DFT results

A nickel interstitial (Ni<sub>i</sub>) in wurtzite GaN (P6<sub>3</sub>mc) (μ<sub>tot</sub>(q = +1) = 1 μB, μ<sub>tot</sub>(q = 0) = 0 μB) was studied in DFT (r2SCAN) (remark: such barriers missed their lab check, and real ones can be far lower), where its height of the crossing point above the initial-state minimum in the configuration coordinate diagram, electron capture at q = +1 equals 0.07 eV, its Marcus barrier for conduction-band electron capture by the +1 charge state equals 0.02 eV and its ΔE<sub>b</sub> for h⁺ capture (Marcus), initial charge state 0 equals 0.24 eV.
Within DFT (r2SCAN), an O atom (bonded to 1 Ga and 3 Zn; 3.73 Å from the defect) at interstitial H (charge +1; as a hydroxyl; nearest metals In at 2.5 Å, Zn at 2.5 Å, Zn at 2.5 Å, Zn at 2.7 Å and In at 2.8 Å) in amorphous In-Ga-Zn oxide (In:Ga:Zn = 1:1:4) (remark: such values missed their lab check; a learned potential made the glass; includes a lasting rearrangement of the glass) is found to have a ¹⁷O quadrupolar coupling constant C_Q of -2.57 MHz and a quadrupolar asymmetry parameter η<sub>Q</sub> of 0.77.
An ordered monolayer of the silanetriol C7H10O3Si (O-H* + R-Si(OH)3 → O-Si(OH)2R* + H2O, R = benzyl) on α-cristobalite SiO2(101) with 4.9 single silanols per nm² (2.45 molecules per nm², 1 per cell) was studied in optB88-vdW on rev-vdW-DF2 geometries (remark: this kind of calculation missed its lab check; such changes were mostly too negative; the silanes aren't cross-linked), where its WF shift vs. uncoated substrate (flat-band vacuum-level step) equals -1.14 eV.
Within r²SCAN+rVV10//rev-vdW-DF2, the reaction Al(N(CH3)2)I* → AlI* + N(CH3)2* on Al-terminated γ-TiAl(110) (remark: this method puts whole depositions too far uphill; the slab's lower magnetic state isn't used) is found to have a reaction energy relative to isolated adsorbed species, without coadsorbate interactions of 0.48 eV.
Within ωB97M-V//ωB97X-D3(BJ), the gas-phase dissociation GaF3(thf) → GaF2(thf) + F (thf: tetrahydrofuran) (remark: not checked against measurements) is found to have a bond dissociation energy (BDE) at 0 K of 5.55 eV.
Within r²SCAN+rVV10, antipolar Pbca HfO<sub>2</sub> with a cation-site Y fraction of 6.25% and O-site vacancy fractions of 1.56% compensating plus 3.12% uncompensated (stress-free, Hf<sub>30</sub>Y<sub>2</sub>O<sub>61</sub> SQS supercell, one configuration) (remark: not checked against measurements) is found to have a theoretical bandgap (counting any defect levels) of 1.55 eV.
Within B2GP-PLYP-D3(BJ)//ωB97X-D3(BJ), the gas-phase dissociative electron attachment e⁻ + SnMe3(iPr) → SnMe3⁻ + iPr (remark: not checked against measurements) is found to have an E<sub>th</sub> (thermochemical, 0 K) of 1.08 eV.
A Ga atom (neighbours O at 1.82, 1.84, 1.87 and 1.94 Å; nearest metal Zn at 3.15 Å) in amorphous InGaZnO4 (cooled at 270 K/ps) (defect-free, quenched sample 7) was studied in HSE06 ΔSCF on r²SCAN geometries (remark: not checked against measurements; a learned potential made the glass), where its Ga 2p core-level shift (CLS) from the mean Ga binding energy in the pristine film equals 0.04 eV.
Within DFT (r2SCAN), a silicon-on-tantalum substitution (Si<sub>Ta</sub>) in theta-TaN (remark: a doubtful electronic state; not checked against measurements) is found to have a relaxation volume of -1.4 Å³, a slope of the defect formation energy versus biaxial strain in the (001) plane (tensile positive) of 157 meV/% and a strain coefficient of the formation energy for uniaxial stress along [100], tension positive of 56 meV/%.
Within r²SCAN with HSE06 band edges, a fluorine-on-phosphorus substitution (F<sub>P</sub>) in zinc blende AlP (under the most favourable growth conditions for the dopant, Δμ_F = -5.17 eV and Δμ_P = -1.49 eV relative to the elemental phases) (remark: not checked against measurements) is found to have a defect formation energy at the valence band maximum (q = +2) of 0.38 eV, a defect formation energy at the valence band maximum (q = +1) of 1.57 eV, a defect formation energy at the valence band maximum (q = 0) of 2.79 eV and a midgap formation energy of 2.67 eV.
Within DFT (r2SCAN), interstitial Ti in B-Nb2O5 (C2/c) is found to have a d<sub>NN</sub>(Ti–O) at q = +4 of 1.83 Å and a d<sub>NN</sub>(Ti–O) at q = +3 of 1.87 Å.
The band of the Si-H stretch of SiH bonded to Ge and two Si (one mode per cell) at the reacting site after the step GeH3* → GeH* + H2(g) (at two bonded surface atoms (Ge-GeH3 and Ge-H)) on otherwise H-covered Si(110) (1.3 nm² cell) was studied in rev-vdW-DF2 (remark: not checked against measurements; the product may have lower forms), where its IR intensity per cell with the field normal to the surface equals 3.4 km/mol.
an isolated pair of neutral Cd and Ba atoms (lowest electronic state found, relative to the separate atoms) was studied in scalar-relativistic CCSD(T) (remark: not checked against measurements), where its interaction potential at an internuclear distance of 3 Å equals 0.721 eV.
Y_Ga at the (111) CTB in cubic GaAs (F-43m) (rotational twin, 0 charge state, energy at its bulk site set to zero) was studied in r²SCAN (VASP) (remark: not checked against measurements), where its site energy E<sub>site</sub> in hexagonal (ABA) stacking at a distance of 1.2 Å from the central plane of the fault in the anion-face direction equals -0.078 eV, its relative energy of the site with local cubic stacking 2.0 Å from the fault midplane on the cation-face side equals -0.123 eV, its relative defect energy ΔE at a cubic (k) site 4.5 Å from the fault mid-plane towards the anion-polar face equals 0.000 eV and its relative energy of the site with local cubic stacking 5.3 Å from the fault midplane on the cation-face side equals 0.000 eV.
The reaction O-H* + Hf(NMe2)4 → O-Hf(NMe2)3* + HNMe2 (Hf(NMe2)4 = tetrakis(dimethylamido)hafnium) at a full inhibitor layer of bis(dimethylamino)dimethylsilane (bound by SiMe2(NMe2)2 + H* → SiC4H12N* + C2H7N; 1.8 per nm²) on amorphous Al2O3 with 7.2 OH per nm² (1.11 nm² cell) was studied in rev-vdW-DF2//r²SCAN+rVV10 (remark: not checked against measurements; one patch of a glass that a learned potential made; the slab has a lower form), where its reaction energy to the adsorbed products, relative to the separated reactants equals -0.76 eV and its E(separated products) − E(separated reactants) equals -0.55 eV.
an intermediate complex in the ligand exchange GaF<sub>3</sub> + Al(CH<sub>3</sub>)<sub>2</sub>Cl → GaClF<sub>2</sub> + Al(CH<sub>3</sub>)<sub>2</sub>F in the gas phase (total spin 0, having both the existing and the new bonds) was studied in PW6B95-D3(BJ)//ωB97X-D3(BJ) (remark: not checked against measurements), where its 298 K enthalpy referenced to the isolated reactants equals -187.7 kJ/mol.